DFT results

[RPBE] Si solute at the Σ3 (112)[1-10] STGB in fcc Ir, one solute atom per 0.72 nm² (remark: the same calculation in r2SCAN missed its lab check): ΔE_seg for the most stable segregation site, bulk Ir substitutional reference (negative = attractive) = -0.48 eV
[r2SCAN] copper at the coincidence-lattice interface of iridium (111) with the titanium-terminated (111) face of TiN, substituting on the most compressed Ir site, one solute atom per 1.02 nm², matched at 16:13 surface cells, rotated by 13.9°, TiN strained by 0.8% and 0.8% (remark: not checked against measurements; an idealized interface, with no sites tried inside the TiN): E_seg vs. substitutional solute in bulk Ir (E_seg < 0: segregation favored) = -0.28 eV